Simulation summary

r2SCAN meta-GGA gives monoclinic Cu2Nb7TcO20F [Cm, No. 8] an enthalpy of formation of -2.5 eV atom⁻¹. HSE06 hybrid DFT gives wurtzite-kesterite Cu2ZnGeO4 an enthalpy of formation of -1.1 eV atom⁻¹. r2SCAN meta-GGA predicts that PmScO3 [Pnma] has an enthalpy of formation of -3.8 eV atom⁻¹. r2SCAN meta-GGA gives Gd4TiO4Se4 [C2/m] an enthalpy of formation of -2.9 eV atom⁻¹. r2SCAN meta-GGA predicts that hexagonal AlV3Mo6S18 [P63/mmc, No. 194] has an enthalpy of formation of -1.0 eV atom⁻¹. r2SCAN meta-GGA gives HfTiWGa4 [I-4m2] an enthalpy of formation of -0.4 eV atom⁻¹. r2SCAN meta-GGA predicts that orthorhombic HfGe2O6 [Pbcn, No. 60] has an enthalpy of formation of -2.5 eV atom⁻¹. r2SCAN meta-GGA gives monoclinic Ca3PbSe4 [P2/c, No. 13] an enthalpy of formation of -1.9 eV atom⁻¹. r2SCAN meta-GGA gives cubic VFeSn [F-43m, No. 216] an enthalpy of formation of 0.1 eV atom⁻¹. r2SCAN meta-GGA predicts that orthorhombic MgMoB4 [Immm, No. 71] has an enthalpy of formation of -0.4 eV atom⁻¹. r2SCAN meta-GGA predicts that MgAl2GeO6 [R-3] has an enthalpy of formation of -2.8 eV atom⁻¹. DFT (PBEsol) predicts that orthorhombic Ac3MgIr [Cmcm, No. 63] has an enthalpy of formation of -0.3 eV atom⁻¹.